TiMoN (space group I4$_1$md, No. 109) / DFT-PBEsol / DOS within ~0.2 eV of E$_F$ 0.830 states/eV per atom
RhPtCu$_2$ (space group R3m, No. 160), (11-20) facet, 6.6 Å film / HSE12 (remark: doubtful) / DOS within ~0.2 eV of E$_F$ 0.384 states/eV per atom
WNi$_3$ (space group I4/mmm, No. 139), (100) facet, 3.5 Å film / DFT-PBEsol / DOS within ~0.2 eV of E$_F$ 1.369 states/eV per atom
LaAuAgGe$_2$ (space group I-4m2, No. 119) / HISS / DOS within ~0.2 eV of E$_F$ 0.207 states/eV per atom
Pd$_2$Au$_2$Bi (space group P4/mbm, No. 127), (100) facet, 14.5 Å film / r²SCAN+SOC / DOS within ~0.2 eV of E$_F$ 0.432 states/eV per atom
Ni$_2$AuZn (space group Pmmn, No. 59), (100) facet, 6.4 Å film / hybrid DFT (HSE06) / DOS within ~0.2 eV of E$_F$ 0.405 states/eV per atom
NbIr4Al5 (space group P4/mmm), (110) surface, 8.4 Å film / rev-vdW-DF2 / DOS within ~0.2 eV of E$_F$ 0.438 states/eV per atom
Mo$_2$IrCo (space group P4/mmm, No. 123) / HISS / DOS within ~0.2 eV of E$_F$ 0.359 states/eV per atom / Fermi velocity averaged over the Fermi surface 8.605 10⁵ m/s
PbCdSnTe$_3$ (space group Imm2, No. 44), (010) facet, 6.3 Å film / DFT-PBEsol / DOS within ~0.2 eV of E$_F$ 0.070 states/eV per atom
MgZrSn (space group P4/nmm, No. 129) / hybrid DFT (HSE06) / DOS within ~0.2 eV of E$_F$ 0.372 states/eV per atom
Ti$_2$AgCu$_3$ (space group P3m1, No. 156), (11-20) facet, 6.7 Å film / DFT-PBEsol / DOS within ~0.2 eV of E$_F$ 0.901 states/eV per atom
LaCoIrGe$_2$ (space group I-4m2, No. 119) / DFT-PBEsol / DOS within ~0.2 eV of E$_F$ 0.543 states/eV per atom / isotropic shear modulus μ (Hill approximation) 75.72 GPa / E$_{VRH}$ 191.5 GPa / C11 226.8 GPa / C12 96.42 GPa / C13 98.20 GPa
ZrTaC$_2$, (010) surface slab, about 9 Å thick, with Mo for the outermost Ta / DFT-PBEsol / DOS within ~0.2 eV of E$_F$ 0.331 states/eV per atom
TaWGe (space group P-62m, No. 189), (10-10) facet, 12.2 Å film / r²SCAN+SOC / DOS within ~0.2 eV of E$_F$ 0.498 states/eV per atom
SrRuIrSi$_2$ (space group I-4m2, No. 119), (100) facet, 12.5 Å film / MVS / DOS within ~0.2 eV of E$_F$ 0.464 states/eV per atom
BaZn3Ga (space group I4mm), (100) surface, 6.7 Å film / DFT-PBEsol (remark: doubtful) / DOS within ~0.2 eV of E$_F$ 0.637 states/eV per atom
LaPdSi (space group I4$_1$md, No. 109), (110) facet, 12.0 Å film / vdW-DF2 / DOS within ~0.2 eV of E$_F$ 0.553 states/eV per atom
Mn$_8$N (space group Fm-3m, No. 225), (111) facet, 8.2 Å film / DFT-PBEsol (remark: doubtful) / DOS within ~0.2 eV of E$_F$ 0.932 states/eV per atom / spin polarisation near the Fermi level -28.39 % / maximum spin magnetic moment on a single atom 2.815 μB
TiZnGa (space group P-6m2, No. 187), (11-20) facet, 4.2 Å film / hybrid DFT (HSE06) / DOS within ~0.2 eV of E$_F$ 0.932 states/eV per atom
ScRuIn (space group P-62m, No. 189), (10-10) facet, 4.4 Å film / hybrid DFT (HSE06) / DOS within ~0.2 eV of E$_F$ 0.515 states/eV per atom
RuO$_2$ (ruthenium dioxide) (space group C2/m, No. 12), (100) facet, 20.7 Å film / DFT-PBEsol / DOS within ~0.2 eV of E$_F$ 0.571 states/eV per atom
ordered Zr$_2$Ge$_{0.5}$Si$_{0.5}$ (space group P4/mcc, No. 124), (101) facet, 4.1 Å film / hybrid DFT (HSE06) / DOS within ~0.2 eV of E$_F$ 0.672 states/eV per atom
Ta$_2$TiO$_6$ (space group P4$_2$/mnm, No. 136), (001) facet, 17.8 Å film / hybrid DFT (HSE06) / DOS within ~0.2 eV of E$_F$ 0.119 states/eV per atom / spin polarisation near the Fermi level 99.65 % / maximum spin magnetic moment on a single atom 0.800 μB
α-UB$_2$C, (001) facet, 8.1 Å film / r²SCAN+D4 / DOS within ~0.2 eV of E$_F$ 0.943 states/eV per atom